Computed values

Within LAK on r2SCAN geometries, a Ga atom (bonded to 4 O; 3.92 Å from the defect) at an O vacancy holding one H (charge +1; as H on metal; the missing O was bonded to 2 In and 1 Zn; nearest metals Zn at 1.8 Å, In at 2.1 Å, In at 2.1 Å, Ga at 3.3 Å and Zn at 3.5 Å) in amorphous InGaZnO4 quenched at 3 K/ps (remark: such values missed their lab check; a learned potential made the glass) is found to have a C_Q(⁷¹Ga) of -13.4 MHz.